First-principles data

N12 run on NiCoHf₂ (space group P2₁/m, No. 11) (remark: doubtful: it includes the strain energy of another functional's geometry) finished: ΔHf = -0.50 eV/atom